Calculated properties

Compound, System, Theory, Remark, Result
H in an interstitial position at the (131) twin GB of C54 TiSi2, "1 solute atom per 0.73 nm², axes chosen with a < b < c", RPBE, not checked against measurements, "change in Griffith work of interfacial separation per solute atom (Rice-Wang, negative if embrittling), solute at the energetically preferred site on either fracture surface -0.48 eV"
gas-phase dissociative ionization e⁻ + ZnMe(NEt2) → ZnMe⁺ + NEt2 + 2 e⁻, -, B2GP-PLYP-D3(BJ)//ωB97X-D3(BJ), not checked against measurements, thermodynamic threshold energy at 0 K 10.33 eV